Simulation summary

r2SCAN+rVV10 predicts that VW4Se10 in R3m has an elastic constant (C11) of 191 GPa, an elastic constant (C12) of 44.0 GPa, an elastic constant (C13) of 13.3 GPa, an elastic constant (C33) of 44.4 GPa, an elastic constant (C44) of 13.5 GPa and an elastic constant (C14) of -3.5 GPa.
r2SCAN predicts that tetragonal CaZn11 in I4_1/amd has an elastic constant (C11) of 162 GPa, an elastic constant (C12) of 45.4 GPa, an elastic constant (C13) of 45.4 GPa, an elastic constant (C33) of 169 GPa, an elastic constant (C44) of 56.6 GPa and an elastic constant (C66) of 41.8 GPa.
r2SCAN predicts that orthorhombic Sn4OF6 in P2_12_12_1 has an elastic constant (C44) of 7.4 GPa, an elastic constant (C55) of 16.8 GPa and an elastic constant (C66) of 10.7 GPa.
r2SCAN predicts that AuAsF6 in Ia-3 has an elastic constant (C11) of 59.2 GPa, an elastic constant (C12) of 31.6 GPa and an elastic constant (C44) of 1.8 GPa.